Crystal & Symmetry & System & Theory & CBM depth below vacuum [eV] \\
\hline
Sn2PtS6 & C2/m, no. 12 & 2D sheet, 2 monolayers & HSE12s & 4.65 \\